compound	system	functional	remark	Cl(adsorbate)-Ge(surface) bond distance [angstrom]	height relative to the topmost heavy atom of the surface before adsorption [angstrom]
OH/H-terminated Si0.5Ge0.5(100) (OH on Si and H on Ge of each dimer, alternating sides along the row)	Cl atom (bonded to Ge of the surface) of reacted Cl2 (split into Cl (on Ge) and Cl (on Si)), adsorbate coverage of 0.82 per nm²	r2SCAN+rVV10	one random arrangement of the alloy; other products may be lower	2.22	0.6